Computed values

* tetragonal VZr in #129: r2SCAN + spin-orbit coupling orbital moments (spins along c, Zr) -0.005 μB
* rhombohedral F6FrRh in #148: r2SCAN + spin-orbit coupling magnetic anisotropy constant -12.2 MJ/m³, magnetic anisotropy energy -11 meV per magnetic atom